With PBEsol, we obtain for Mg5Pt3 [I4/mcm] a softest optical mode frequency at q = 0 (negative if unstable) of -28.61 cm-1. With PBEsol, we obtain for a (001)-oriented surface of LaIrGe2 [Cmcm] (t_film = 8.7 Å) an E_vac − EF of 4.1 eV. Calculations on a neutral Fe antisite on the Ni site (next to 2 Fe, 2 Ga and 8 Ni) in FeNi6Ga [P4/mmm] (32-atom supercell, referenced to the pure elements) with PET-OMat-S (machine-learned potential) yield a defect formation energy of 0.3 eV. Calculations on a neutral Se-site vacancy (site 1 of 2) in InBiSe2 [R3m] (28-atom supercell, referenced to the pure elements) with MACE-MPA-0 (machine-learned potential) yield a defect formation energy of 1.7 eV. Calculations on N substituting for O (site 1 of 3) in AlHfNbO6 [P42nm] (8.33% N) with SOGGA yield a total spin moment ms of the cell of 1 μB and a max. atomic spin moment ms of 0.524 μB. Calculations on a substitutional Hf impurity at the Ta site (next to 4 Nb and 4 Ta) in Ta3Nb2 [I4/mmm] (1/15 substitution) with r2SCAN yield a DOS near EF (about ±0.4 eV) of 1.336 states/eV per atom. Calculations on the (010) surface of SrHOBr [C2/m] (6.4 Å film) with PBEsol yield an E_vac − E_CBM of 1.7 eV. With HLE16, we obtain for Cs2AuMnBr6 [I4/mmm] a max. atomic spin moment ms of 4.347 μB. Calculations on TaGeSb [P4/nmm] with HSE06 yield a DOS near EF (about ±0.2 eV) of 0.236 states/eV per atom. With BEEF-vdW, we obtain for Sr3MgC8 [Cm] a conduction-band effective mass of 0.64 m0. With TM, we obtain for Au2InSb [Pm] a DOS near EF (about ±0.4 eV) of 0.403 states/eV per atom. With r²SCAN+SOC, we obtain for dittmarite-type KH2MnPO5 (remark: not the ground state) a magnetic moment per atom of 0.5 μB/atom. With PBEsol, we obtain for PdPtSi [P4/nmm] an a of 3.782 Å, a cell length c of 6.196 Å, a theoretical density of 12.35 g/cm3, an average distance from each atom to its closest neighbor of 2.345 Å and an average distance between Si and its 9 nearest neighbours of 2.583 Å. With HSE12, we obtain for a substitutional Mn impurity at the Cu site in IrCuAl6 [P4/mmm] (1/4 substitution) a DOS near EF (about ±0.4 eV) of 0.309 states/eV per atom, a spin polarisation near the Fermi level of 3.96 % and a max. atomic spin moment ms of 4.109 μB. With PET-OMat-S (machine-learned potential), we obtain for Ta2Rh2In [I4/mmm] a polycrystalline shear modulus in the Voigt-Reuss-Hill approximation of 42.48 GPa, an aggregate Young's modulus Y (VRH) of 116.6 GPa, a stiffness matrix element C11 of 210.8 GPa, a stiffness matrix element C12 of 166.4 GPa, a stiffness matrix element C13 of 135.3 GPa and a stiffness matrix element C33 of 144.8 GPa. Calculations on a two-dimensional (2D) nanosheet of Sn2PtSe6 [R-3] (layer number N = 1) with HSEsol (remark: doubtful) yield a hole eff. mass (directional harmonic avg.) of 0.630 m0. With GW (G₀W₀@r²SCAN), we obtain for a neutral Te-on-Se antisite in Ca4Te3Se [Pm-3m] (32-atom cell) a calculated largest spacing between adjacent energy levels near the Fermi level of 2.953 eV and a calculated E_LUMO − E_HOMO of 2.953 eV. With r2SCAN, we obtain for Mg5MnS6 [C2/m] an E_f of -1.6 eV/atom. Calculations on the (110) surface of InGaSb2 [Pmc21] (11.6 Å film) with HSE06 yield a calculated band gap of 1.1 eV. When bulk Ga0.5In0.5Sb (alloy, F-43m) is measured, the band gap is 0.43 eV. Calculations on a (100)-oriented surface of V8Mo3 [C2/m] (t_film = 10.7 Å) with HSE06 yield a calculated band gap of 0.0 eV. With r²SCAN+D3(BJ)-ATM, we obtain for a (100)-oriented surface of SrSeO3 [Pnma] (t_film = 18.7 Å) a surface formation energy of 0.4 J/m^2. With PBEsol, we obtain for Mg7In4Sn [P-3m1] a DOS near EF (about ±0.4 eV) of 0.342 states/eV per atom. With LDA, we obtain for the (110) surface of Ir2Co3 [I4/mmm] (7.5 Å film) (remark: doubtful: it includes the strain energy of another functional's geometry) a surface formation energy of 3.6 J/m^2. With PBEsol, we obtain for a substitutional Ni impurity at the Co site in CaCoGa4 [P2_1/m] (1/4 substitution) a ΔE_sub of -0.5 eV.